First-principles data

crystal & case & method & remark & Gibbs energy of the reactant complex relative to the separated reactants (25 °C) [kJ/mol] & Gibbs energy of the first transition state relative to the separated reactants (Si-F forms, 25 °C) [kJ/mol] & Gibbs energy of the first intermediate relative to the separated reactants (adduct, 25 °C) [kJ/mol] & Gibbs energy of the second transition state relative to the separated reactants (2 H transfers, 25 °C) [kJ/mol] & Gibbs energy of the second intermediate relative to the separated reactants (adduct, 25 °C) [kJ/mol] & Gibbs energy of the third transition state relative to the separated reactants (Si-O forms, 25 °C) [kJ/mol] \\
\hline
aqueous Si-O bond cleavage of SiF$_3$-OAl(OH)$_3$⁻ (Al silicate cluster model) by HF & 3 further explicit waters, etchant at 1 mol/L, associative path & r2SCAN-D4/SMD//B3LYP-D4 & this method missed its lab check; includes the metal's uptake of water; the metal may hold too few waters; forms with a further bridge, which can be much lower, were left out & -5.4 & 11.4 & -16.2 & -6.9 & -9.3 & 4.6 \\